{"compound": "ordered Hf1.5Ti0.5Pd", "space_group": "#99", "system": "neutral vacant palladium site (13-fold site), 24-atom simulation cell", "method": "r²SCAN+SOC", "density of states within about 0.4 eV of the Fermi level [states/eV per atom]": 0.761}
{"compound": "FeNi3P2 (iron nickel phosphide)", "space_group": "#15", "method": "DFT (PBEsol)", "remark": "doubtful: it relaxed to a cell whose proportions differ from the given one's by over 8%", "bulk modulus [GPa]": 215}
{"compound": "PdNiF2 (palladium nickel fluoride)", "space_group": "#166", "method": "hybrid DFT (HSE06)", "magnetic moment [μB per atom]": 0.5}
{"compound": "L12 MnNi3", "system": "germanium incorporated on the nickel sublattice, 1 out of 24", "method": "DFT (PBEsol)", "density of states within about 0.4 eV of the Fermi level [states/eV per atom]": 1.002, "spin polarisation near the Fermi level [%]": 21.88, "largest spin moment on one atom [μB]": 3.114}
{"compound": "Na2Ga2SSe3", "space_group": "C2", "system": "neutral Ga vacancy, 48-atom cell", "method": "DFT-LDA", "net spin moment of the cell [μB]": 0.979, "largest spin moment on one atom [μB]": 0.159}
{"compound": "BiSb7S12", "space_group": "#6", "method": "rev-vdW-DF2", "electron effective mass [electron masses]": 0.49}
{"compound": "ordered CdSn0.5Ge0.5PAs", "space_group": "#5", "method": "hybrid DFT (HSE06)", "formation energy [eV per atom]": -0.2}
{"compound": "PdPtSn", "space_group": "P-62m", "system": "Zn substituting for Sn (next to 6 Pd and 3 Pt), 1 in 9", "method": "HSE12s", "density of states within about 0.4 eV of the Fermi level [states/eV per atom]": 0.258}